[r²SCAN + Boltzmann transport with a constant mean free path] cubic AlPt2Mg3 in #227, DFT-r2SCAN optimised crystal structure (remark: not checked against measurements): orbital magnetoresistance with the field perpendicular to the current (three-axis average, field × mean free path = 100 T nm) = 5.0 %, orbital magnetoresistance with the field perpendicular to the current (three-axis average, field × mean free path = 1000 T nm) = 82 %, orbital contribution to the longitudinal magnetoresistance at Bλ = 100 T nm, averaged over x, y and z = 2.0 %, orbital contribution to the longitudinal magnetoresistance at Bλ = 1000 T nm, averaged over x, y and z = 22 %
[HSE06 + Boltzmann transport with a constant mean free path] CsCl-type MgY, DFT-r2SCAN optimised crystal structure (remark: not checked against measurements): orbital magnetoresistance with the field perpendicular to the current (three-axis average, field × mean free path = 100 T nm) = 0.75 %, orbital magnetoresistance with the field perpendicular to the current (three-axis average, field × mean free path = 1000 T nm) = 15 %, orbital contribution to the longitudinal magnetoresistance at Bλ = 100 T nm, averaged over x, y and z = 0.36 %, orbital contribution to the longitudinal magnetoresistance at Bλ = 1000 T nm, averaged over x, y and z = 6.1 %
[LAK + Boltzmann transport with a constant mean free path] MgHg in Pm-3m, r2SCAN structure (remark: not checked against measurements): orbital magnetoresistance with the field perpendicular to the current (three-axis average, field × mean free path = 100 T nm) = 1.5 %, orbital magnetoresistance with the field perpendicular to the current (three-axis average, field × mean free path = 1000 T nm) = 34 %, orbital contribution to the longitudinal magnetoresistance at Bλ = 100 T nm, averaged over x, y and z = 0.86 %, orbital contribution to the longitudinal magnetoresistance at Bλ = 1000 T nm, averaged over x, y and z = 21 %
[r²SCAN + spin-orbit coupling + Boltzmann transport with a constant mean free path] Ba2Bi3 in Immm, r2SCAN structure, axes a < b < c (remark: not checked against measurements; without dispersion, so weakly bound layers or chains may lie too far apart): orbital magnetoresistance with the field perpendicular to the current (three-axis average, field × mean free path = 100 T nm) = 1.1 %, orbital magnetoresistance with the field perpendicular to the current (three-axis average, field × mean free path = 1000 T nm) = 28 %, orbital contribution to the longitudinal magnetoresistance at Bλ = 100 T nm, averaged over x, y and z = 0.61 %, orbital contribution to the longitudinal magnetoresistance at Bλ = 1000 T nm, averaged over x, y and z = 13 %
[LAK + Boltzmann transport with a constant mean free path] FeSi-type ZrSb, DFT-r2SCAN optimised crystal structure (remark: not checked against measurements): orbital magnetoresistance with the field perpendicular to the current (three-axis average, field × mean free path = 100 T nm) = 0.75 %, orbital magnetoresistance with the field perpendicular to the current (three-axis average, field × mean free path = 1000 T nm) = 25 %, orbital contribution to the longitudinal magnetoresistance at Bλ = 100 T nm, averaged over x, y and z = 0.16 %, orbital contribution to the longitudinal magnetoresistance at Bλ = 1000 T nm, averaged over x, y and z = 3.7 %
[PBEsol + Boltzmann transport with a constant mean free path] orthorhombic RhNb in #51, r2SCAN-relaxed structure, b < c < a (remark: not checked against measurements): orbital magnetoresistance with the field perpendicular to the current (three-axis average, field × mean free path = 100 T nm) = 2.2 %, orbital magnetoresistance with the field perpendicular to the current (three-axis average, field × mean free path = 1000 T nm) = 47 %, orbital contribution to the longitudinal magnetoresistance at Bλ = 100 T nm, averaged over x, y and z = 0.65 %, orbital contribution to the longitudinal magnetoresistance at Bλ = 1000 T nm, averaged over x, y and z = 10 %
[LAK + Boltzmann transport with a constant mean free path] hexagonal ZnLi2Ge in #194, DFT-r2SCAN optimised crystal structure (remark: not checked against measurements): orbital magnetoresistance with the field perpendicular to the current (three-axis average, field × mean free path = 100 T nm) = 3.0 %, orbital magnetoresistance with the field perpendicular to the current (three-axis average, field × mean free path = 1000 T nm) = 66 %, orbital contribution to the longitudinal magnetoresistance at Bλ = 100 T nm, averaged over x, y and z = 0.22 %, orbital contribution to the longitudinal magnetoresistance at Bλ = 1000 T nm, averaged over x, y and z = 3.4 %
[r²SCAN + spin-orbit coupling + Boltzmann transport with a constant mean free path] hexagonal IrSb in #194, DFT-r2SCAN optimised crystal structure (remark: not checked against measurements; the lattice has imaginary phonons at 295 K in one or more functionals): orbital magnetoresistance with the field perpendicular to the current (three-axis average, field × mean free path = 100 T nm) = 0.78 %, orbital magnetoresistance with the field perpendicular to the current (three-axis average, field × mean free path = 1000 T nm) = 24 %, orbital contribution to the longitudinal magnetoresistance at Bλ = 100 T nm, averaged over x, y and z = 0.089 %, orbital contribution to the longitudinal magnetoresistance at Bλ = 1000 T nm, averaged over x, y and z = 3.6 %